Computed values

Cu2 In1 S2 Se1 [Cc], substitutional Te impurity at the Se site (TeSe), sublattice concentration 1/6 by HSE06 -> density of states within about 0.4 eV of the Fermi energy 0.366 states/eV per atom
VPtGa [I4mm], neutral Ga vacancy, 27-atom cell by BEEF-vdW -> density of states within about 0.4 eV of the Fermi energy 0.620 states/eV per atom
tin germanide (Sn$_{5}$Ge$_{7}$) [P3], substitutional As impurity at the Ge site (AsGe) (next to 1 Ge and 3 Sn), sublattice concentration 1/21 by LDA -> density of states within about 0.4 eV of the Fermi energy 0.200 states/eV per atom
ordered Ta₀.₅Nb₀.₅CuAl [Amm2, #38], neutral antisite Al on the Cu sublattice (Al(Cu)) (site 2 of 3), periodic cell with 36 atoms by rev-vdW-DF2 -> density of states within about 0.4 eV of the Fermi energy 0.590 states/eV per atom
intermetallic Ti$_{4}$Nb$_{3}$Pd [Pmmm], neutral Ti antisite on the Nb site (TiNb) (8-fold site), calculated in a cell of 32 atoms by HSE06 -> density of states within about 0.4 eV of the Fermi energy 1.069 states/eV per atom
NbSe$_{2}$ (niobium(IV) selenide) [P6$_{3}$/mmc], substitutional Br impurity at the Se site (BrSe) (site 2 of 2), sublattice concentration 1/32 by MS0 (remark: doubtful: the cells may differ in a second way, such as a distortion that only some of them made, so their differences needn't come from the stated change) -> density of states within about 0.4 eV of the Fermi energy 0.528 states/eV per atom
intermetallic CoAgCu$_{4}$ [P4mm] by OFR2 -> density of states within about 0.4 eV of the Fermi energy 0.539 states/eV per atom, spin polarisation near the Fermi level -43.30 %, largest single-site spin moment (m$_{max}$) 1.678 μB
beta-Ti$_{3}$Au [Pm$\bar{3}$n], substitutional Ru impurity at the Ti site (RuTi), sublattice concentration 1/24 by PBEsol -> density of states within about 0.4 eV of the Fermi energy 0.989 states/eV per atom